Calculated properties

Formula	Space group	Case	Functional	Remark	Result
bare wurtzite ZnO(10-10)	-	ordered monolayer of C6H6O (R-OH → RO* + H*, R = phenyl, H* on a surface anion), 2.39 molecules per nm², 2 per cell	r2SCAN+rVV10 on rev-vdW-DF2 geometries	this kind of calculation missed its lab check; such changes were mostly too negative	work function shift relative to the uncoated surface, from the vacuum potential step in the absence of band bending -0.53 eV
non-polar orthorhombic (Pbcn) HfO2 with Nd on 6.25% of the cation sites and compensating vacancies on 1.56% of the O sites	-	clamped to the polar phase's (001) plane at -2% biaxial strain, in its own lowest orientation, one quasi-random Hf30Nd2O63 cell	r2SCAN+rVV10	-	V per cation 36.14 Å³; σin-plane, mean (+ tensile, − compressive) -3.0 GPa
RuSi	Pm-3m	Ti on Ru's site	RPBE on r2SCAN geometries	-	Ti magnetic moment 0 μ_B
Ge–O bond cleavage in Ge(OH)3-OGe(OH)3 (a cluster model of GeO2) by F⁻ in aqueous solution	-	6 further explicit waters, etchant at 1 mol/L, associative path	r2SCAN-D4/SMD//B3LYP-D4	this method missed its lab check	complexation free energy at 25 °C (reactant complex minus separated reactants) -17.5 kJ/mol; ΔG of TS1 for Ge-F bond formation at 25 °C with respect to the separate reactants -1.4 kJ/mol; Gibbs free energy of the intermediate (adduct) relative to the separated reactants at 25 °C -27.0 kJ/mol; Gibbs free energy of TS2 (Ge–O bond cleavage) relative to the separated reactants at 25 °C 21.1 kJ/mol; free energy of the product complex with respect to the isolated reactants at 25 °C -12.3 kJ/mol
near-interface H interstitial at Si3N4 on GaN(1-100)	-	0.8 Å into the amorphous Si3N4 from interface 2, bonded to 1 N at charge +1, bonded to 1 Ga + 1 Si at charge -1	DFT (r2SCAN)	one site in one model; one charge is only metastable; the same calculation in HSE06 missed its lab check	(+1/0) charge transition level above the VBM of GaN 4.33 eV; (+1/-1) charge transition level above the VBM of GaN 2.78 eV
(101)-oriented alpha-cristobalite SiO2 with a silanol number of 4.9 OH/nm2 (all single silanols)	-	reaction O-Zr(NEtMe)3* + H2O + H2O → O-Zr(NEtMe)2(OH)* + HNEtMe + H2O (co-reactant's ligand exchange; following O-H* + Zr(NEtMe)4 → O-Zr(NEtMe)3* + HNEtMe; the grafted Zr is bonded to one O and one OH of the surface), 1.63 nm² cell	HSE06-D3(BJ)//r2SCAN+rVV10	other bonds change too	computed band gap of the thin slab at the transition state (surface states included) 4.58 eV
uncovered Au(111) surface	-	etch step CF4(g) → CF3 (on 1 Au) + F (on 3 Au) (CF4 breaking its C-F bond), 1.16 nm² cell	RPBE//r2SCAN+rVV10	not checked against measurements	binding energy of the reactant on the surface before reaction (negative if bound) 0.17 eV; E(product) − E(separated reactants) 2.15 eV
zircon-type HfSiO4	-	La_Hf–La_Hf pair, charge 0, spin 1, about C1 symmetry, nucleus: Si with 4 O at 1.59 to 1.65 Å, 1.65 Å from the atom with the most spin	r2SCAN on HSE06 geometries	the defect's images may have set the spin's place; the isotropic part lacks core polarization	²⁹Si a_iso 12.2 MHz; ²⁹Si dipolar hyperfine coupling T (A∥ = a_iso + 2T) -0.35 MHz
transition state for diffusion of F into the stepped Rh(211) surface	-	the most weakly bound atom of an adsorbed layer of 5.6 F atoms/nm² (4 per cell), with the others left on the surface, between its most stable site on the surface and that up to 2.15 Å deep	rev-vdW-DF2	the saddle leads to a state with a displaced host atom	ν⊥(F) (lower of two modes perpendicular to the path, fixed host) 348 cm^-1; ν⊥(F) (higher of two modes perpendicular to the path, fixed host) 395 cm^-1
baddeleyite (ZrO2)	-	Si_Zr–Y_Zr pair, charge 0, spin 1/2, about C1 symmetry, nucleus: Zr with 7 O at 2.05 to 2.27 Å, 2.27 Å from the atom with the most spin	DD-PBE0 on HSE06 geometries	a lower, rearranged state exists	CQ(⁹¹Zr) -27.2 MHz; Voronoi spin population of the atom -0.006 electrons
TS1 in water for HF, accompanied by H3PO4, cleaving the Si-N bond of Si(NHSiH3)2(NH2)-NH2 (cluster model for silicon nitride)	-	3 further explicit waters, etchant at 1 mol/L, its parts already together, associative path; at this point: Si-F forms	B3LYP-D4/C-PCM	-	Si–N_LG distance (LG: leaving group) 1.814 Å; unsigned wavenumber of the imaginary mode 34 cm^-1; incipient Si–F bond length 2.665 Å; entering group–reaction centre–leaving group angle 72 °
amorphous oxide with a metal composition of In:Ga:Zn = 2:1:3	-	Zn atom (bonded to 4 O and 1 H; to 5 O without the defect; 2.17 Å from the defect) at an O vacancy holding one H (charge -1; as H on metal; the missing O was bonded to 1 In and 2 Zn; nearest metals Zn at 1.2 Å, In at 1.8 Å, Zn at 2.0 Å, Zn at 3.2 Å and Zn at 3.3 Å)	DFT (r2SCAN)	not checked against measurements; a learned potential made the glass; it may ionize in a larger cell; metals trap two of the electrons, and in HSE06 such forms are almost never as stable as charge +1; without the cell's charged background, about 0.2 eV higher per unit of positive charge; with the core hole its sign may differ	initial-state Zn 1s core-level binding energy shift relative to the Zn average in the defect-free film -0.20 eV; initial-state Zn 1s core-level binding energy shift relative to the same atom in the defect-free structure 0.03 eV